First-principles data

Task: estimate the transition-state theory on rev-vdW-DF2//r2SCAN+rVV10 result for the reaction [C4H10O3P]* + Ru(dmbd)(CO)3 → [C4H10O3P]Ru(dmbd)(CO)2* + CO (Ru(dmbd)(CO)3 = tricarbonyl(2,3-dimethylbutadiene)ruthenium) at a full inhibitor layer of butylphosphonic acid (bound by BuPO3H2 + OH* → PC4H10O3* + H2O; 3.4 per nm²), less one molecule per cell, on amorphous SiO2 with 4.1 OH per nm² (1.45 nm² cell, gas at 10 Pa) (remark: not checked against measurements; a higher saddle may lie on the way; an unconfirmed saddle; one patch of a glass that a learned potential made; the reference layer relaxed to a lower form; the slab has a lower form; with estimated vibrations).
Answer: activation energy of the reaction from the adsorbed state, from the local Arrhenius slope at 250 °C 1.72 eV, base-10 logarithm of the unimolecular rate constant from the adsorbed state in s⁻¹ at 250 °C -2.9, common logarithm of the rate coefficient for the reverse process (per second) at 250 °C 10.8 and log10 of the reactive sticking probability at 250 °C -15.5

Task: estimate the transition-state theory on r2SCAN+rVV10 result for the reaction [C4H12NSi]* + Zr(NMe2)4 → NMe2* + [C4H12NSi]Zr(NMe2)3* (Zr(NMe2)4 = tetrakis(dimethylamido)zirconium) at a full inhibitor layer of bis(dimethylamino)dimethylsilane (bound by SiMe2(NMe2)2 → SiC4H12N* + C2H6N*; 1.1 per nm²) on bare (100) face of TiN (1.78 nm² cell, gas at 10 Pa) (remark: not checked against measurements; a higher saddle may lie on the way; from a constrained structure, not a true saddle; with estimated vibrations).
Answer: activation energy of the reaction from the adsorbed state, from the local Arrhenius slope at 250 °C 2.73 eV, log10 of the prefactor of the reaction from the adsorbed state in s⁻¹ at 250 °C 7.4, base-10 logarithm of the unimolecular rate constant from the adsorbed state in s⁻¹ at 250 °C -18.8 and log10 of the one-way (forward) rate per site in s⁻¹ at 250 °C, with no reverse reaction -26.4

Q: What does transition-state theory on rev-vdW-DF2//r2SCAN+rVV10 give for the reaction Hf(MeCp)2Me(OMe) → C14H19HfO* + H* (by C-H scission; Hf(MeCp)2Me(OMe) = methoxo(methyl)bis(methylcyclopentadienyl)hafnium) at a full inhibitor layer of ethanol (bound by EtOH → C2H5O* + ½ H2; 5.7 per nm²), less one molecule per cell, on bare Ru(0001) (1.57 nm² cell, gas at 10 Pa) (remark: not checked against measurements; an unconfirmed saddle; the inhibitors move aside, over an unknown barrier; with estimated vibrations)?
A: The activation energy of the reaction from the adsorbed state, from the local Arrhenius slope at 250 °C is 0.71 eV, the base-10 logarithm of the unimolecular rate constant from the adsorbed state in s⁻¹ at 250 °C is 3.6, the common logarithm of the rate coefficient for the reverse process (per second) at 250 °C is 8.7 and the log10 of the reactive sticking probability at 250 °C is -10.8.

Q: What does transition-state theory on rev-vdW-DF2//r2SCAN+rVV10 give for the reaction RuO4 → RuO4* (between the inhibitors) at a full inhibitor layer of benzotriazole (bound by benzotriazole → C6H4N3* + ½ H2; 4.7 per nm²), less one molecule per cell, on pristine Cu(111) (1.48 nm² cell, gas at 10 Pa) (remark: not checked against measurements; from a constrained structure, not a true saddle; the adsorbed precursor is ionized, so this holds only at about one per cell; the inhibitors move aside, over an unknown barrier; the top may be a constrained point on the way into the layer; with estimated vibrations)?
A: The activation energy of the reaction from the adsorbed state, from the local Arrhenius slope at 250 °C is 0.33 eV and the base-10 logarithm of the unimolecular rate constant from the adsorbed state in s⁻¹ at 250 °C is 8.9.

Q: What does transition-state theory on optB88-vdW//r2SCAN+rVV10 give for the reaction HfCl4 → HfCl3* + Cl* at a full inhibitor layer of C6H6 (bound by C6H6 → C6H5* + ½ H2; 2.7 per nm²) on pristine W(110) (1.48 nm² cell, gas at 10 Pa) (remark: not checked against measurements; from a constrained structure, not a true saddle; the top may be a constrained point on the way into the layer; with estimated vibrations)?
A: The activation energy of the reaction from the adsorbed state, from the local Arrhenius slope at 250 °C is 0.30 eV, the base-10 logarithm of the unimolecular rate constant from the adsorbed state in s⁻¹ at 250 °C is 10.2, the common logarithm of the rate coefficient for the reverse process (per second) at 250 °C is 12.4 and the log10 of the one-way (forward) rate per site in s⁻¹ at 250 °C, with no reverse reaction is 2.0.

Task: estimate the transition-state theory on rev-vdW-DF2//r2SCAN+rVV10 result for the reaction [C4H11O3Si]* + Mo(CO)6 → [C4H11O3Si]Mo(CO)5* + CO at a full inhibitor layer of butyltrihydroxysilane (bound by Si(nBu)(OH)3 + NH2* → SiC4H11O3* + NH3; 3.4 per nm²), less one molecule per cell, on amorphous Si3N4 with 4.3 NH2 and 4.3 NH per nm² (1.16 nm² cell, gas at 10 Pa) (remark: not checked against measurements; an unconfirmed saddle; its edge-sharing tetrahedra may be unusually reactive; one patch of a glass that a learned potential made; the reference layer relaxed to a lower form; the slab has a lower form; with estimated vibrations).
Answer: activation energy of the reaction from the adsorbed state, from the local Arrhenius slope at 250 °C 1.44 eV, base-10 logarithm of the unimolecular rate constant from the adsorbed state in s⁻¹ at 250 °C -2.3, common logarithm of the rate coefficient for the reverse process (per second) at 250 °C 6.9 and log10 of the reactive sticking probability at 250 °C -12.7

Q: What does transition-state theory on rev-vdW-DF2//r2SCAN+rVV10 give for the reaction Cl* + BuSH → SBu* + HCl (BuSH = butanethiol) on chlorinated monoclinic HfO2(-111), with 2.3 terminal Cl and 6.9 bridging Cl per nm² (1.31 nm² cell, gas at 10 Pa) (remark: this method missed its lab check on sticking probabilities; includes the strain of a crowded layer)?
A: The activation energy of the reaction from the adsorbed state, from the local Arrhenius slope at 250 °C is 1.62 eV, the base-10 logarithm of the unimolecular rate constant from the adsorbed state in s⁻¹ at 250 °C is -4.5, the common logarithm of the rate coefficient for the reverse process (per second) at 250 °C is 1.0 and the log10 of the reactive sticking probability at 250 °C is -17.9.

Task: estimate the transition-state theory on r2SCAN+rVV10 result for the reaction O-H* + MoO2Cl2 → O-MoO2Cl* + HCl at a full inhibitor layer of 1,2,4-triazole (bound by triazole + OH* → C2H2N3* + H2O; 2.7 per nm²) on amorphous Al2O3 with 7.2 OH per 100 Å² of surface (1.11 nm² cell, gas at 10 Pa) (remark: not checked against measurements; from a constrained structure, not a true saddle; one patch of a glass that a learned potential made; the slab has a lower form; with estimated vibrations).
Answer: activation energy of the reaction from the adsorbed state, from the local Arrhenius slope at 400 °C 0.98 eV, log10 of the prefactor of the reaction from the adsorbed state in s⁻¹ at 400 °C 13.2, base-10 logarithm of the unimolecular rate constant from the adsorbed state in s⁻¹ at 400 °C 5.9, common logarithm of the rate coefficient for the reverse process (per second) at 400 °C 11.0 and log10 of the reactive sticking probability at 400 °C -2.3